Computed values

[RPBE] interstitial F at the asymmetric 70° grain boundary (10 -6 -4 1)/(8 -6 -2 -9) in hcp Ru, site ranked 26 of 79 from the most stable by a learned potential, 0.99 solute atoms per nm² (remark: not checked against measurements; it moved off that site as it relaxed): E_seg relative to the most stable site in bulk Ru (negative if bound) = -1.97 eV